Calculations on an F atom (bonded to Pt of the surface; one of 2 alike) of reacted NF3 (split into FN (on Pt) and 2 × F (on Pt)) on adsorbate-free Pt(111) (θ = 0.94 nm⁻²) with r2SCAN ΔSCF on r2SCAN+rVV10 geometries (remark: not checked against measurements; other products may be lower) yield a F 1s binding energy shift relative to F bonded to N in gas-phase NF$_{3}$ (work function of the adsorbate-free surface added) of -7.68 eV, a F 1s BE shift, initial-state part (adsorbate-free surface WF added, reference: F bonded to N in gas-phase NF$_{3}$) of -3.44 eV and a F 1s BE shift due to final-state effects, referenced to F bound to N in NF$_{3}$ vapor (WF of the adsorbate-free surface added to the BE) of -4.24 eV.
With r²SCAN, we obtain for $\mathrm{Os_{Ga}}$ in zincblende GaAs (F$\bar{4}$3m) (lowest-energy structure taken separately for each charge) (remark: the spin is unsure) a relaxation volume at charge -1, Fermi level at the top of the valence band of -0.6 Å^3, a relaxation volume ΔV$_{rel}$ of the -1 charge state, Fermi energy at the conduction band edge of -18.4 Å^3, a linear strain dependence of the formation energy under in-plane biaxial tension on (001), defect charge -1, Fermi level pinned at the valence band edge of 3 meV/%, a strain sensitivity of the defect formation energy under [110] uniaxial tensile stress, signed minimum over orientations (q = -1, Fermi level at VBM) of -17 meV/% and a strain coefficient of the formation energy (tension positive) for uniaxial loading along [110] with free lateral relaxation, most positive over orientations, charge -1, Fermi level at E$_{V}$ of 21 meV/%.
Calculations on the $\mathrm{C_{N}}$-$\mathrm{Mg_{Al}}$ associate in wurtzite AlN (P6$_{3}$mc) (charge 0, spin 1, about Cs symmetry, nucleus: N with 4 Al at 1.89 to 1.90 Å, 2.94 Å from the atom with the most spin) with r2SCAN on HSE06 geometries (remark: the ground state is unsure) yield a ¹⁴N NQCC of 0.17 MHz and a site spin magnetisation (Voronoi-cell integration) of 0.043 electrons.
With HSE, we obtain for an N atom (bonded to 3 Si at 1.74 to 1.79 Å; 2.7 Å from the defect's centre; 0.4 Å into the Si from the interface) at an N vacancy with added 2 F (charge 0; spin moment 1 μB; at the interface) in a stack of Si$_{3}$N$_{4}$/Si(001) interface (remark: one small model of the interface) a ground-state IAO charge of N of -1.08 e.
With HSE06 ΔSCF on r2SCAN geometries, we obtain for $\mathrm{Hg_{Ga}}$ in zincblende GaP (F$\bar{4}$3m) (charge -1, atom: Ga with 4 P at 2.32 to 2.37 Å, 3.9 Å from the defect) (remark: such values missed their lab check, which had only other elements; one k-point can split like atoms by about 0.3 eV) a Ga 2p core-level shift relative to the perfect crystal of -0.35 eV.
Calculations on a Cl atom (in Cl2Si; bonded to Si; one of 2 alike) of the adsorbed product of the step SiCl3* → SiCl2* + Cl* (earlier: Si2Cl6 dissociates at its bond to SiCl3; SiCl3 = trichlorosilyl) on clean (100) surface of germanium with p(2×2) ordering of buckled dimers (θ = 0.78 nm⁻²) with PBEsol ΔSCF on r2SCAN+rVV10 geometries (remark: not checked against measurements; the product may have lower forms) yield a Cl 2p3/2 binding energy shift relative to Cl bonded to Si in gas-phase Si$_{2}$Cl$_{6}$ of -2.56 eV.
Calculations on a free-standing HfO$_{2}$ slab (parent phase: polar orthorhombic Pca21, orientation: (111), cation layers: 6) (c-polarized, +P face with 1 extra OH⁻ and −P face with 1 extra H⁺, doped 2 Gd for Hf with 1 O vacancy per 45 Å² cell, dopants at the −P surface) with one-shot HSE06 on r2SCAN+rVV10 orbitals and geometries (remark: the same calculation in r2SCAN+rVV10 missed its lab check; includes a lasting rearrangement of the host; the doped film is only metastable with the dopants in the middle) yield an E$_{seg}$ relative to the slab center (negative favors segregation) of -0.768 eV per Gd.
Calculations on an intermediate of the gas-phase silylation Mo(CH2CHCH2)Cp(CO)2 + Si2Cl6 → Mo(SiCl3)Cp(CO)2 + SiCl3CH2CHCH2 (singlet, whose only reacting bonds are the old Mo-C and the new Mo-Si, off the path) with ωB97M-V//ωB97X-D3(BJ) (remark: not checked against measurements) yield an enthalpy change from the free reactants at 298 K of 54.3 kJ/mol.
Calculations on polar orthorhombic (Pca21) HfO$_{2}$ with Sc on 12.5% of the cation sites and compensating vacancies on 3.12% of the O sites (+2% biaxially strained (111) film, disorder represented by a single Hf$_{28}$Sc$_{4}$O$_{62}$ SQS, concerted polarization flip, polar and spacer layers exchanging roles) with r2SCAN+rVV10 (remark: not checked against measurements) yield an energy barrier for polarization reversal of 49.1 meV per formula unit, an energy of the polarization-reversed state with respect to the starting state, for a fixed dopant arrangement of 26.1 meV per formula unit, a half the switched polarization along c of 42.1 μC cm⁻² and an out-of-plane spontaneous polarization of 23.9 μC cm⁻².
Calculations on an O atom (neighbours Ga at 1.83 Å (which has 4 O), Ga at 1.92 Å (4 O), Ga at 1.98 Å (5 O); 1.82 Å from the defect) at an O vacancy (charge +2; the missing O was bonded to 3 Ga; nearest metals Ga at 2.0 Å, Ga at 2.2 Å, Ga at 2.6 Å, Ga at 3.1 Å and Ga at 3.4 Å) in Ga$_{2}$O$_{3}$ in the amorphous state with HSE06 ΔSCF on r2SCAN geometries (remark: not checked against measurements; a learned potential made the glass; without the cell's charged background, about 0.2 eV higher per unit of positive charge) yield an oxygen 1s core-level binding energy minus its mean value in the film without defects of 0.67 eV.
Calculations on cubic SrTiO$_{3}$ (Pm-3m) doped with W on 12.5% of the Ti sites (2.1×10²¹ cm⁻³) (without spin-orbit coupling, periodic arrangement of neutral dopant atoms, undoped bulk r2SCAN cell dimensions) with r²SCAN (remark: the same calculation in HSE06 missed its lab check) yield a calculated change in the gap between the host-like VBM and CBM on doping of 0.053 eV.
With HSE, we obtain for the $\mathrm{C_{O}}$-$\mathrm{Ti_{Hf}}$ associate in m-HfO$_{2}$ (charge +1, spin 1/2, on the O site with 3 Hf at a mean 2.08 Å, about C1 symmetry, nucleus: O with 3 Hf at 2.03 to 2.13 Å, 2.82 Å from the atom with the most spin) (remark: this charge is never the stable one) a ¹⁷O Fermi contact term of -17.4 MHz, an axial component of the ¹⁷O hyperfine tensor, (A∥ − A$_{iso}$)/2 of -4.69 MHz, a ¹⁷O quadrupolar coupling constant C$_{Q}$ of 0.89 MHz, an EFG asymmetry parameter η of 0.67, a site spin magnetisation (Voronoi-cell integration) of 0.034 electrons and a PAW-sphere s spin population of the atom of 0.002 electrons.
Calculations on $\mathrm{Mo_{i}}$ in NbSi$_{2}$ (P6$_{2}$22) with optB86b-vdW on r2SCAN geometries (remark: not checked against measurements) yield a dissolution energy of Mo, referenced to bulk Mo of 4.45 eV.
Calculations on a Zn atom (bonded to 4 O at 1.90 to 2.00 Å) in amorphous Ga-Zn-O with Ga:Zn = 1:5 (quenched structure 7, no defects) with HSE06 on r2SCAN geometries (remark: such values missed their lab check; a learned potential made the glass) yield a C_Q(⁶⁷Zn) of -12.0 MHz.
With optB86b-vdW, we obtain for the SnS$_{2}$(1L)/Ga$_{2}$Se$_{3}$(1L) stack (polar Ga$_{2}$Se$_{3}$, α-In$_{2}$Se$_{3}$ prototype) (1×1/1×1 stack, matching strain applied to the polar layer, its 6-fold side facing SnS$_{2}$ and its polarization P pointing away) (remark: not checked against measurements) an electrostatic potential difference (top vacuum minus bottom vacuum) of -1.271 V.
With r2SCAN+rVV10, we obtain for WCl$_{5}$/Si(111):CH$_{3}$, with each top-layer Si bonded to a single CH$_{3}$ (coverage 0.87 × 10¹⁴ cm⁻², molecular state) (remark: the gap nearly closes, so it's sensitive to the cell and method) a closest nonbonded contact between adsorbate Cl and surface H of 2.95 Å and a largest change in W-Cl bond length on adsorption of 0.034 Å.